DFT results

| Compound | Symmetry | Functional | Bulk modulus K [GPa] |
|---|---|---|---|
| rock-salt radium selenide | - | r2SCAN | 36 |
| GaGeAsTe | R3m, No. 160 | r²SCAN+rVV10 | 31 |
| Ga4Ge3SiSe4 | R-3m, No. 166 | r²SCAN+D4 | 37 |
| RuVO4 | P21/c | r2SCAN | 223 |